compound & space group & theory & remark & elastic stiffness c11 [GPa] & elastic stiffness c12 [GPa] & elastic stiffness c13 [GPa] & elastic stiffness c33 [GPa] & elastic stiffness c44 [GPa] \\
\hline
MnAg2SbS4 & I-42m, No. 121 & PBEsol & doubtful: the cell is unstable against strain in DFT & 75.93 & 62.67 & 56.30 & 66.94 & 11.19 \\